r2SCAN meta-GGA run on B diffusion along the Σ11 (332)[1-10] symmetric tilt grain boundary in bcc Mo (remark: this method missed its lab check) finished: energy difference between substitutional B and the most stable state of B there = 0.90 eV, relative energy of interstitial B, referenced to the most stable B state there = 0.00 eV
r2SCAN meta-GGA run on B diffusion along the Ru(0001)/Ti-terminated TiN(111) coincidence interface, periodic interface cell with 16:13 surface cells, 13.9° between the lattices, TiN strain 0.3% × 0.3% (remark: this method missed its lab check; an idealized interface) finished: energy difference between substitutional B and the most stable state of B there = 0.65 eV, relative energy of interstitial B, referenced to the most stable B state there = 0.00 eV